{"formula": "amorphous Al2O3/bixbyite In2O3(001) heterostructure containing a near-interface N_O center with extra H", "case": "7.2 Å into the bixbyite In2O3 from interface 1", "xc": "HISS", "remark": "one site in one model; the passivant doesn't stay bonded at the defect; an unsure charge correction; the same calculation in HSE06 missed its lab check", "position of the +4/0 defect level above the bixbyite In2O3 valence band maximum [eV]": 1.74}